monoclinic Cu₆Mn₉O₂₀ in C2/m, monoclinic, gap: HSE06, wavelength: 365, period: 100, width: 30, height: 150 by Meep, on r2SCAN+U with the gap of HSE06 → polarization extinction ratio (PER) of the wire grid at 365 nm 10.3 dB, wire-grid polarizer transmittance at 365 nm 71 %
tetragonal Ba₂La₂Cu₂Ti₂O₁₁ in P4/mmm, tetragonal by r2SCAN meta-GGA → atomic volume 12.9 Å^3/atom
Sr5Al5Si in P-6m2, (10-10) surface by r2SCAN meta-GGA → E_surf 0.68 J m⁻²
tetragonal zirconium monosulfide (ZrS) in P4/nmm, tetragonal by G0W0 from r2SCAN → inelastic lifetime τ of 2 eV electrons in the G0W0 approximation 4.4 fs, G0W0 electron inelastic scattering length at 2 eV 2.1 nm, G0W0 electron inelastic scattering length at 5 eV 0.7 nm, τ_h at 2 eV (G₀W₀) 3.0 fs, inelastic scattering length of holes at 2 eV in the G0W0 approximation 1.4 nm
triclinic CuNi₂TeO₆ in P1, triclinic by r2SCAN+U → ρ_calc 6.37 g/cc, decomposition energy (negative if stable) 31 meV atom⁻¹
triclinic lithium ditungstate (Li₂W₂O₇) in P-1, triclinic, gap: HSE06, wavelength: 589, thickness: 500 by r2SCAN with independent particles and HSE06's gap → variation of the optical absorption onset with polarisation 0.18 eV, optical absorption coefficient α at 589 nm 0.00 per μm, photovoltaic efficiency limit for an absorber thickness of 500 nm 0.0 %, ε_∞ (IPA) 3.92, Abbe no. 30.4
monoclinic Cu₂HgIn₂S₅ in Cm, monoclinic by r2SCAN meta-GGA → shear modulus μ 24 GPa, E-modulus 64 GPa
CaBi3O6 in R-3 by r2SCAN meta-GGA → bulk modulus B 85 GPa